compound	symmetry	case	theory	remark	result
FeCo<sub>4</sub>Al<sub>5</sub>	#123	neutral aluminum vacancy (site 2 of 3), simulation box of 40 atoms	DFT (PBEsol)	-	mean radial shift ⟨Δr⟩ of the defect's first neighbours (negative if inward) -0.095 Å; largest atomic shift in the host crystal 0.160 Å
W<sub>2</sub>GaSi<sub>3</sub>	#99	-	r2SCAN meta-GGA	-	cell parameter a 3.219 Å; c 8.035 Å
Ga<sub>3</sub>B<sub>2</sub>NP<sub>4</sub>(11-20) surface	#160	3.4 Å thick layer	r2SCAN meta-GGA	-	VBM depth below vacuum 5.89 eV
MnZnF<sub>4</sub>(010) surface	#14	7.2 Å thick layer	DFT (PBEsol)	not the ground state	largest atomic spin magnetic moment 4.048 Bohr magnetons
Ga<sub>2</sub>AlBP<sub>4</sub>	#156	neutral phosphorus-on-aluminum antisite, simulation box of 32 atoms	r2SCAN meta-GGA	doubtful	net spin magnetization integrated over the cell 0.222 Bohr magnetons; largest atomic spin magnetic moment 0.049 Bohr magnetons
Mn<sub>7</sub>PdN<sub>2</sub>	#123	chlorine atom occupying a nitrogen lattice site, 1/8 substitution	HSE06 hybrid DFT	doubtful	net spin magnetization integrated over the cell 107.2 Bohr magnetons
Ga2Al3N4P	I-4m2	Si substituting for N (next to 4 Al), 1 in 20	r2SCAN meta-GGA	-	cell parameter a 3.294 Å; c 23.26 Å; ⟨d⟩ from the doped site to its 4 NNs 2.255 Å; volume change per atom 3.333 %
CrNi<sub>14</sub>Cu	#123	neutral nickel vacancy (site 2 of 5), 32-atom host supercell, chemical potentials taken from the elemental phases	SevenNet-l3i5 (machine-learned potential)	-	energy of formation 1.51 eV
SrB2C2	I4/mcm	-	AM05	-	volume per atom 11.9 Å³/atom
Hf<sub>2</sub>TiMoN<sub>2</sub>(010) surface	#38	3.7 Å thick layer	HSE06 hybrid DFT	doubtful: it includes the strain energy of another functional's geometry	surface energy σ 2.73 J/m^2
Ir<sub>2</sub>PdSn<sub>4</sub>	#166	lead atom occupying a tin lattice site (6-fold site), 1/16 substitution	r2SCAN meta-GGA	-	DOS near E<sub>F</sub> (about ±0.4 eV) 0.406 states/eV per atom
CsGeBiBr<sub>6</sub>(11-20) surface	#149	10.9 Å thick layer	DFT (PBEsol)	-	VBM depth below vacuum 6.30 eV